DFT results

According to PBE, the anti-ThCr2Si2-type Ce<sub>2</sub>BiO<sub>2</sub>(101) surface [I4/mmm] (d<sub>slab</sub> = 7.7 Å) has a surface energy σ of 0.80 J m-2.
At the MACE-MPA-0 (machine-learned potential) level, the orthorhombic BaSn(001) surface [Cmcm] (d<sub>slab</sub> = 4.7 Å) shows a surface energy σ of 0.42 J m-2.